DFT results

LDA predicts that hexagonal Al5Mo [P6322, hexagonal] (remark: doubtful: it includes the strain energy of another functional's geometry) has a total energy with respect to the P321 structure of -4.89 meV/atom.

r²SCAN predicts that orthorhombic CoY4Te3 [Cmmm, orthorhombic] has a mean atomic volume of 28.2 Å3/atom.